{"compound": "W₂IrRh", "space_group": "I4/mmm, no. 139", "method": "PBEsol", "remark": "without LO-TO splitting", "highest zone-center phonon [cm-1]": 226}
{"compound": "LiBeN", "space_group": "P2₁/c, no. 14", "method": "r2SCAN+D3(BJ)-ATM", "formation energy [eV/atom]": -1.03}
{"compound": "Ag₃TeSe₃Cl", "space_group": "R3m, no. 160", "method": "HSE06", "volume [Å³/atom]": 28.8}
{"compound": "HfZr2N", "space_group": "C2/m", "method": "LDA", "density of states within about 0.4 eV of the Fermi level [states/eV per atom]": 0.621}
{"compound": "IrIn3", "space_group": "Pnma", "system": "(010) surface, 12.5 Å film", "method": "r2SCAN", "remark": "doubtful: it includes the strain energy of another functional's geometry", "surface energy [J/m2]": 0.92}
{"compound": "Ta₆WC₇", "space_group": "C2/m, no. 12", "method": "PBEsol", "formation energy [eV/atom]": -0.56}
{"compound": "Co₃Zn", "space_group": "R-3m, no. 166", "system": "(11-20)-oriented surface, 6.3 Å thick film", "method": "SevenNet-l3i5 (machine-learned potential)", "surface energy [J/m2]": 2.21}
{"compound": "La6SbBiAs4", "space_group": "C2", "method": "PBEsol", "density [g/cm³]": 6.665, "mean distance to the nearest neighbour [Å]": 3.064, "lattice constant a [Å]": 7.664, "lattice constant b [Å]": 13.24, "lattice constant c [Å]": 7.622, "β of the conventional cell [°]": 109.4}
{"compound": "ordered HfS₀.₂Se₁.₈", "space_group": "Cm, no. 8", "method": "PET-MAD-S 1.6+D3(BJ) (machine-learned potential)", "shear modulus (Hill average) [GPa]": 23.98, "Young's modulus (Hill average) [GPa]": 58.80, "Poisson's ratio (Hill average)": 0.226}
{"compound": "AlB2-type ZrB₂", "system": "(10-11)-oriented surface, 10.8 Å thick film", "method": "r2SCAN+SOC", "work function [eV]": 4.09, "experiment": "ZrB2 (P6/mmm): work function 3.74 eV (298 K)"}
{"compound": "Pd₂In₃", "space_group": "P-3m1, no. 164", "method": "HISS", "density of states within about 0.4 eV of the Fermi level [states/eV per atom]": 0.224}
{"compound": "AgBSe₂", "space_group": "I-42d, no. 122", "system": "(110)-oriented surface, 4.0 Å thick film", "method": "HSE06", "surface energy [J/m2]": 0.11}
{"compound": "Zr₈Ga₄CN₃", "space_group": "P-3m1, no. 164", "system": "neutral gallium-on-zirconium antisite (Ga_{Zr}) (site 3 of 4), 48-atom cell, μi = μi(pure element)", "method": "LDA", "remark": "doubtful: it includes the strain energy of another functional's geometry", "formation energy [eV]": 3.11}
{"compound": "Sr4HfCoO8", "space_group": "Cmmm", "method": "r2SCAN", "lattice constant a [Å]": 5.522, "lattice constant b [Å]": 12.63, "lattice constant c [Å]": 5.498}
{"compound": "Ca₃Ru₄Ge₄", "space_group": "I-43m, no. 217", "system": "zinc atom occupying a germanium lattice site (Zn_{Ge}), substitution level 1/12", "method": "r2SCAN+SOC", "remark": "doubtful: it includes the strain energy of another functional's geometry", "substitution energy [eV]": 1.62}
{"compound": "Ag₆InSn", "space_group": "P-6m2, no. 187", "system": "gallium atom occupying a tin lattice site (Ga_{Sn}), substitution level 1/6", "method": "HSE06", "substitution energy [eV]": 0.02}
{"compound": "InGa3AlP4Sb", "space_group": "Pm", "method": "r2SCAN", "density [g/cm³]": 4.323, "mean distance to the nearest neighbour [Å]": 2.400, "lattice constant a [Å]": 6.958, "lattice constant b [Å]": 4.019, "lattice constant c [Å]": 16.56, "β of the conventional cell [°]": 98.13}
{"compound": "V₂Pt₉Au", "space_group": "P4/mmm, no. 123", "system": "cobalt atom occupying a platinum lattice site (Co_{Pt}) (site 4 of 4), substitution level 1/18", "method": "r2SCAN+rVV10", "remark": "doubtful: the run may have ended in a false, metastable or unconverged electronic or spin state", "density of states within about 0.4 eV of the Fermi level [states/eV per atom]": 0.833, "spin polarisation near the Fermi level [%]": 25.91, "net spin moment of the cell [μB]": 6.916}
{"compound": "Y₃NiGa₃Si₂", "space_group": "P31m, no. 157", "system": "neutral silicon-on-gallium antisite (Si_{Ga}), 27-atom host supercell", "method": "r2SCAN", "density of states within about 0.4 eV of the Fermi level [states/eV per atom]": 0.417}
{"compound": "Ag₄SiSe₄", "space_group": "Cm, no. 8", "method": "r2SCAN", "formation energy [eV/atom]": -0.22}
{"compound": "Ca₂AsI", "space_group": "R-3m, no. 166", "system": "(11-20)-oriented surface, 8.7 Å thick film", "method": "AM05", "electron affinity [eV]": 1.91}
{"compound": "Sc₃Sb₂S", "space_group": "P-3m1, no. 164", "system": "(11-20)-oriented surface, 5.9 Å thick film", "method": "PBEsol", "work function [eV]": 4.06}
{"compound": "MgGa₂SiN₄", "space_group": "I-42m, no. 121", "system": "(100)-oriented surface, 11.4 Å thick film", "method": "PBEsol+D3(BJ)", "ionization potential [eV]": 5.77}
{"compound": "Ba₄HfSn₃O₁₂", "space_group": "R-3m, no. 166", "method": "PBEsol", "electron effective mass [m_e]": 0.35}